Simulation summary

Task: estimate the revPBE+SOC result for CrRe (Pm-3m, No. 221) (at 16 GPa).
Answer: density of states within about 0.2 eV of the Fermi level 1.084 states/eV per atom and mean Fermi velocity 4.677 10⁵ m/s

Q: What does RPBE give for VNbCN (P4/mmm, No. 123) (+2.4% biaxial strain in the (001) plane)?
A: The density of states within about 0.2 eV of the Fermi level is 0.620 states/eV per atom and the mean Fermi velocity is 5.025 10⁵ m/s.